Calculated properties

crystal; space group; method; result
SnAlY2C; P4/mmm, No. 123; DFT-r2SCAN; "unscreened plasma energy of free electrons 4.18 eV; least unscreened plasma energy over polarisations 3.81 eV; lowest plasmon 14.30 eV; sunlight absorbed by an opaque piece 47 %; daylight through a 10 nm film 27 %; width of hyperbolic range 0.00 eV"
Au6NiMg5; Immm, No. 71; DFT-r2SCAN; "interband ε2 (0.5 eV) 68; interband ε2 (0.75 eV) 52; interband ε2 (1 eV) 41; interband ε2 (1.25 eV) 34; interband ε2 (1.5 eV) 30; interband ε2 (2 eV) 19"
InK2Te2; Cmc21, No. 36; r²SCAN+rVV10; "permittivity at 633 nm (ε1) 5.7; permittivity at 633 nm (ε2) 1.8"
Tl3(HSeO4)(SeO4); Cm; DFT-r2SCAN; "mean Bader charge (Tl) 0.86 e; mean Bader charge (H) 0.64 e; mean Bader charge (Se) 2.91 e; mean Bader charge (O) -1.13 e"
Th2BeSrN4; Cmcm, No. 63; DFT-r2SCAN; distance to the next valence band 0.00 eV
Tm5Si2Sb2; Cmce, No. 64; DFT-r2SCAN; "nearest neighbours (Tm–Si) 2.88 Å; nearest neighbours (Tm–Sb) 3.04 Å"
CeIBr3; C2/m, No. 12; r²SCAN+rVV10; formation energy -1.62 eV/atom
Co8YLa3P8; P4/mmm, No. 123; DFT-r2SCAN; states at the Fermi level 0.50 per eV per atom
TiK3Cl6; P21/c, No. 14; DFT-HSE06; sizes of the largest moments within atomic spheres (Ti) 0.83 μB
CoOHCl; P63mc, No. 186; DFT-HSE06; calculated band gap 4.56 eV
ScPd2ZnAl2; P-3m1; DFT-r2SCAN; "width of hyperbolic range 0.00 eV; mean interband ε2 from 800 to 2500 nm 35"
Sn2ZnSr2; C2/m, No. 12; DFT-r2SCAN; states at the Fermi level 0.096 per eV per atom